Density: calculated and measured

MnWO4 (P2/c)
- calculated, HSE06 hybrid DFT: 7.23 g/cm³
- calculated, r2SCAN meta-GGA: 7.35 g/cm³
- calculated, r2SCAN+U+rVV10: 7.31 g/cm³
- calculated, r2SCAN+rVV10: 7.44 g/cm³
- calculated, r2SCAN+U: 7.22 g/cm³
- calculated, GGA-PBE: 7.2 g/cm³
- calculated, GGA-PBEsol: 7.465 g/cm³
- experiment: 7.12 g/cm³ (huebnerite, specific gravity)
- experiment: 7.135 g/cm³ (monoclinic)

CsCu2I3 (Cmcm)
- calculated, GGA-PBE: 4.58 g/cm³
- calculated, HSEsol: 5.04 g/cm³
- calculated, r2SCAN+rVV10: 5.23 g/cm³
- calculated, r2SCANh: 4.92 g/cm³
- calculated, GGA-PBEsol: 5.138 g/cm³
- calculated, r2SCAN meta-GGA: 4.96 g/cm³
- calculated, HSE06 hybrid DFT: 4.65 g/cm³
- experiment: 5.01 g/cm³ (single crystal)

α-MoCl3
- calculated, r2SCAN+D4: 3.63 g/cm³
- calculated, r2SCAN meta-GGA: 3.37 g/cm³
- calculated, rVV10: 3.695 g/cm³
- calculated, HSE06+D3: 3.66 g/cm³
- calculated, r2SCAN+rVV10: 3.7 g/cm³
- calculated, rev-vdW-DF2: 3.801 g/cm³
- calculated, r2SCAN+U+rVV10: 3.45 g/cm³
- experiment: 3.74 g/cm³ (α)

azurite Cu3(CO3)2(OH)2
- calculated, r2SCAN+U: 3.77 g/cm³
- calculated, r2SCAN meta-GGA: 3.76 g/cm³
- experiment: 3.77 g/cm³ (azurite, specific gravity)

TiO2 (Pnma)
- calculated, r2SCAN meta-GGA: 4.53 g/cm³
- experiment: 3.87 g/cm³ (TiO2-R (ramsdellite))

BaPt5 (P6/mmm)
- calculated, GGA-PBE: 15.61 g/cm³
- calculated, HSE06 hybrid DFT: 16.03 g/cm³
- calculated, r2SCAN meta-GGA: 15.9 g/cm³
- calculated, GGA-PBEsol: 16.23 g/cm³
- calculated, r2SCAN+rVV10: 16.12 g/cm³
- experiment: 16.21 g/cm³ (CaCu5 type, X-ray density, X-ray powder diffraction)

cubic La2O3
- calculated, GGA-PBE: 5.828 g/cm³
- calculated, r2SCAN meta-GGA: 5.88 g/cm³
- calculated, r2SCAN+rVV10: 5.93 g/cm³
- calculated, r2SCAN+U: 5.87 g/cm³
- calculated, GGA-PBEsol: 6.03 g/cm³
- calculated, HSE06 hybrid DFT: 5.93 g/cm³
- experiment: 5.898 g/cm³ (cubic)

trigonal LaF3
- calculated, r2SCAN+rVV10: 6.02 g/cm³
- calculated, r2SCAN meta-GGA: 5.94 g/cm³
- experiment: 5.936 g/cm³
- experiment: 5.94 g/cm³ (hexagonal)
- experiment: 5.941 g/cm³ (single crystal)

telluropalladinite (Pd9Te4)
- calculated, r2SCAN meta-GGA: 10.29 g/cm³
- experiment: 10.25 g/cm³ (telluropalladinite)
- experiment: 10.62 g/cm³ (telluropalladinite, calculated from X-ray cell)
- experiment: 10.64 g/cm³ (telluropalladinite, calculated from cell, X-ray)

Pb2Te3O8 (Cmcm)
- calculated, r2SCAN meta-GGA: 6.94 g/cm³
- experiment: 7.08 g/cm³ (orthorhombic, calculated from X-ray cell)
- experiment: 7.16 g/cm³ (orthorhombic)
- experiment: 7.03 g/cm³ (orthorhombic, single crystal)

Ba2PrSbO6 (Fm-3m)
- calculated, GGA-PBEsol: 6.729 g/cm³
- calculated, r2SCAN meta-GGA: 6.52 g/cm³
- experiment: 6.676 g/cm³

rock-salt BaS
- calculated, vdW-DF-cx: 4.41 g/cm³
- calculated, r2SCANh: 4.24 g/cm³
- calculated, GGA-PBEsol: 4.41 g/cm³
- calculated, GGA-PBE: 4.206 g/cm³
- calculated, SCAN: 4.26 g/cm³
- calculated, HSE06 hybrid DFT: 4.27 g/cm³
- calculated, r2SCAN meta-GGA: 4.24 g/cm³
- calculated, DFT-LDA: 4.486 g/cm³
- experiment: 4.3 g/cm³ (cubic, 293 K)
- experiment: 4.33 g/cm³ (cubic, theoretical density)